Calculated properties

- Ga2Al2P3As (#6), point defect Ga_{i}^{×}, 32-atom supercell, referenced to the pure elements: LDA (remark: doubtful: it includes the strain energy of another functional's geometry) defect formation energy 2.68 eV